When a (11-20) slab of CTa (about 8 Å thick, with W for the outermost Ta) is calculated with AM05, the density of states within about 0.2 eV of the Fermi level is 0.576 states/eV per atom.
We ran rVV10 on Ta(110) surface (space group Im-3m) (18.5 Å film) and found that its density of states within about 0.2 eV of the Fermi level is 1.261 states/eV per atom.
We ran DFT (LDA) on Al2CuRu(110) surface (space group P4/mmm) (4.3 Å film) and found that its density of states within about 0.2 eV of the Fermi level is 0.624 states/eV per atom.
When rocksalt EuO(110) surface (3.5 Å film) is calculated with DFT-r2SCAN (remark: doubtful), the density of states within about 0.2 eV of the Fermi level is 0.792 states/eV per atom and the spin polarisation near the Fermi level is 99.26 %.
When C2GeSi2Sn (space group P3m1) is calculated with DFT-r2SCAN, the density of states within about 0.2 eV of the Fermi level is 0.119 states/eV per atom.
When B2InMn2(100) surface (space group Cmmm) (7.2 Å film) is calculated with DFT-PBE (remark: doubtful), the density of states within about 0.2 eV of the Fermi level is 1.258 states/eV per atom.
We ran DFT-PBEsol on PbSi3CGe3 (space group Cm) (remark: doubtful) and found that its density of states within about 0.2 eV of the Fermi level is 0.056 states/eV per atom.
We ran PW91 on a (001) slab of CoNiPt (about 13 Å thick ({0001} on the underlying hexagonal axes), with Au for the outermost Pt) and found that its density of states within about 0.2 eV of the Fermi level is 1.294 states/eV per atom, its spin polarisation near the Fermi level is -72.20 % and its largest spin moment on one atom is 1.873 μB.
When H2Pd2Th(11-20) surface (space group P6/mmm) (9.2 Å film) is calculated with DFT (LDA), the density of states within about 0.2 eV of the Fermi level is 0.485 states/eV per atom.
When a (110) film of PtCdPb (about 9 Å thick, with Ag for the outermost Cd) is calculated with DFT-PBEsol (remark: doubtful), the density of states within about 0.2 eV of the Fermi level is 0.487 states/eV per atom.
When B11 CuTi is calculated with DFT-PBE, the density of states within about 0.2 eV of the Fermi level is 0.616 states/eV per atom and the mean Fermi velocity is 3.634 10⁵ m/s.
We ran DFT-PBEsol on CNTi2(010) surface (space group Cmmm) (17.0 Å film) and found that its density of states within about 0.2 eV of the Fermi level is 0.283 states/eV per atom.
When FeB-type MnB (space group Pnma) is calculated with DFT (LDA), the density of states within about 0.2 eV of the Fermi level is 0.390 states/eV per atom, the spin polarisation near the Fermi level is 18.84 % and the largest spin moment on one atom is 2.054 μB.
We ran DFT (LDA) on a sheet of Cu2STe (space group P4mm) (1 layer) and found that its density of states within about 0.2 eV of the Fermi level is 0.500 states/eV per atom.
When Si4TiV(010) surface (space group P21/m) (3.6 Å film) is calculated with DFT-PBEsol, the density of states within about 0.2 eV of the Fermi level is 0.572 states/eV per atom.
We ran DFT-PBEsol on L11 CuPt (remark: doubtful) and found that its density of states within about 0.2 eV of the Fermi level is 0.448 states/eV per atom.